## AuBaSn$_3$ [No. 107], (100) surface, 10.0 Å film
mBEEF results
remark: doubtful: it includes the strain energy of another functional's geometry
surface energy γ: 0.48 J/m^2

## HfS$_3$SeSn [No. 44], (110) surface, 10.4 Å film
DFT (LDA) results
VBM depth below vacuum: 6.04 eV

## Co$_3$NiRh$_2$ [No. 156], (11-20) surface, 6.4 Å film
SevenNet-0 (machine-learned potential) results
surface energy γ: 2.10 J/m^2

## Se$_3$TeZn$_4$ [No. 38]
DFT (r2SCAN) results
a-axis lattice constant: 4.092 Å
b-axis length: 8.179 Å
c lattice constant: 11.55 Å

## HfN$_7$Ti$_2$Zr$_4$ [No. 160]
SOGGA11 results
N(E) within ~0.4 eV of E$_F$: 0.357 states/eV per atom

## AgBa$_2$Ga$_4$Ge$_3$ [No. 115], neutral gallium vacancy (site 1 of 3), 30-atom cell
DFT (LDA) results
N(E) within ~0.4 eV of E$_F$: 0.349 states/eV per atom

## Ag$_3$AuBi$_4$Sr$_4$ [No. 215]
DFT-PBEsol results
incompressibility: 46 GPa

## Al$_5$GaN$_5$P [No. 8], neutral nitrogen vacancy (site 4 of 5), 36-atom cell, from the pure elements
SOGGA results
remark: doubtful: it includes the strain energy of another functional's geometry
ΔE$_f$: 5.39 eV

## As3Se2 [R-3m], neutral As vacancy (3-fold site), 35-atom cell
DFT (LDA) results
remark: doubtful: it relaxed to a cell whose proportions differ from the given one's by over 8%
N(E) within ~0.4 eV of E$_F$: 0.361 states/eV per atom

## Cl$_6$HgK$_2$Mn [No. 2], (110) surface, 3.6 Å film
DFT-PBEsol results
remark: not the ground state
largest atomic spin magnetic moment: 4.288 μ_B

## BPt$_2$ [No. 58], (010) surface, 8.4 Å film
DFT (r2SCAN) results
remark: doubtful
N(E) within ~0.2 eV of E$_F$: 0.271 states/eV per atom

## LaNiO$_4$Sr [No. 63], substitutional titanium on the lanthanum site, 1 in 4
r2SCAN+rVV10 results
N(E) within ~0.4 eV of E$_F$: 0.057 states/eV per atom
spin polarization ratio near the Fermi energy: 80.97 %
total magnetic moment per cell: 5 μ_B
largest atomic spin magnetic moment: 1.452 μ_B